rhombohedral LiGaSe2 in R3m, (11-20) face, 8.1-Å-thick slab
functional: PBE
conduction band minimum below the vacuum level: 4.40 eV

monoclinic SnSi4C3Ge2 in Cm, neutral silicon vacancy (site 2 of 4), 30-site supercell
functional: PBE
mean outward NN displacement Δr around the defect: -0.025 Å
maximum atomic displacement in the host lattice: 2.758 Å

NiRh3Cu2Al2 in Fmm2
functional: PET-OMat-S (machine-learned potential)
S-wave velocity of the polycrystalline material: 2.522 km s⁻¹
Debye temperature from elastic wave velocities: 358.5 K

triclinic Ga4Al4SiGe3O20 in P1
functional: PBE
CBM effective mass: 0.36 mₑ

trigonal In3GaTe2Se2 in P3m1, lead substitutional on indium (next to 1 In and 3 Se), sublattice concentration 1/12
functional: PBE+D3(BJ)
substitution energy: 1.06 eV

MoPt2-type VPt2, (001) face, 8.4-Å-thick slab
functional: PET-MAD-S 1.6 (machine-learned potential)
surface energy σ: 2.16 J m-2

orthorhombic SiGe in Iba2
functional: revTPSS
remark: doubtful: it includes the strain energy of another functional's geometry
ΔE_mix vs. Ia-3 Si and Ia-3 Ge: 28.99 meV/atom

trigonal CoRhAl in P3m1, (11-20) face, 6.7-Å-thick slab
functional: revPBE
total magnetic moment per atom: 0.50 μ_B/atom

orthorhombic Ti3Nb2C2N3 in Imm2
functional: r2SCAN
heat of formation: -1.37 eV/atom

monoclinic MoReSe4 in Cm, ultrathin sheet, 2L
functional: rev-vdW-DF2
electronic DOS in a window of about ±0.2 eV centered on the Fermi energy: 0.424 states/eV per atom

In2Ga2AlAs5 in R3m
functional: PBE
heat of formation: -0.30 eV/atom

trigonal Al2NP in P3m1, (11-20) face, 6.9-Å-thick slab
functional: PET-OMAD-S (machine-learned potential)
surface energy σ: 0.50 J m-2

CsCl-type YAu, (110) face, 5.1-Å-thick slab
functional: PBE
electronic DOS in a window of about ±0.2 eV centered on the Fermi energy: 0.964 states/eV per atom

monoclinic YScIn2N4 in Cm, (010) face, 5.0-Å-thick slab
functional: PBEsol
average nearest-neighbor distance: 2.126 Å
z_max − z_min of the slab's atomic positions: 3.385 Å
shortest interatomic contact: 2.026 Å

tetragonal HfTiRuCu in P4mm
functional: PBEsol
calculated bandgap: 0.00 eV

orthorhombic GeSiO4 in Cmmm, indium substitutional on silicon, sublattice concentration 1/4
functional: mBJ
calculated largest energy gap near the Fermi level: 4.058 eV
calculated E_gap (HOMO-LUMO): 0.000 eV

CdI2-type PtSe2, neutral platinum vacancy, supercell of 27 atoms, under platinum-rich conditions
functional: PBEsol
remark: doubtful: it includes the strain energy of another functional's geometry
formation energy E_f: 2.11 eV

trigonal TaNbCN in P3m1, neutral native nitrogen interstitial, 36-site supercell
functional: PBE
electronic DOS in a window of about ±0.4 eV centered on the Fermi energy: 0.391 states/eV per atom

CoWP in Pnma, (010) surface, 3.7 Å film
functional: rev-vdW-DF2
work function Φ: 4.80 eV

ZnHfO3 in R3c, neutral O interstitial, 40-atom cell
functional: PBE
maximum atomic displacement in the host lattice: 1.060 Å

rhombohedral PbTiSe3 in R3m, niobium substitutional on titanium, x_Nb = 25%
functional: r2SCAN+rVV10
electronic DOS in a window of about ±0.4 eV centered on the Fermi energy: 0.441 states/eV per atom

L12 Fe3Pt, (111) face, 8.6-Å-thick slab
functional: r2SCAN
remark: doubtful: it includes the strain energy of another functional's geometry
surface energy σ: 2.09 J m-2

TaNbP2 in Imm2
functional: PBE
mean atomic volume: 16.0 Å^3/atom

trigonal ScAlN2 in P3m1, (11-20) face, 5.0-Å-thick slab
functional: HSE06
VBM depth below vacuum: 4.93 eV

tetragonal In4AlAs5 in I-4m2, (100) face, 4.3-Å-thick slab
functional: PBEsol
average nearest-neighbor distance: 2.541 Å
z_max − z_min of the slab's atomic positions: 2.941 Å
shortest interatomic contact: 2.401 Å

wurtzite AlP in P63mc, (11-20) face, 7.7-Å-thick slab
functional: HSE06@PBE
conduction band minimum below the vacuum level: 3.71 eV

trigonal Sn2GeSi in P3m1, (11-20) face, film thickness: 6.3 Å, termination: H
functional: PET-OMAD-S (machine-learned potential)
γ (relative to bulk and molecular H2): 0.194 J m-2

orthorhombic CsSrBr3 in Pnma, (100) face, 4.2-Å-thick slab
functional: PBE+D4
remark: doubtful: it includes the strain energy of another functional's geometry
surface energy σ: 0.28 J m-2

trigonal MgCd2Se3 in P3m1
functional: HSE06
calculated largest energy gap near the Fermi level: 1.897 eV
calculated E_gap (HOMO-LUMO): 1.897 eV

MgIn5, thin film exposing the (10-10) face, thickness ≈ 10 Å, indexed as {11-20} in the underlying hexagonal cell, Cd substituted for the outermost In
functional: PBEsol
remark: doubtful
electronic DOS in a window of about ±0.2 eV centered on the Fermi energy: 0.483 states/eV per atom

orthorhombic GaAl5AsP5 in Pmm2, neutral antisite phosphorus on the aluminum sublattice (next to 4 P), 24-site supercell
functional: PBE+D3(BJ)
remark: doubtful
total magnetic moment per cell: 0.000 μB

rhombohedral GeSb2Se2Te2 in R3m, neutral selenium vacancy (next to 3 Sb), 28-atom cell, μi = μi(pure element)
functional: SevenNet-0 (machine-learned potential)
remark: doubtful: it includes the strain energy of another functional's geometry
formation energy E_f: 0.94 eV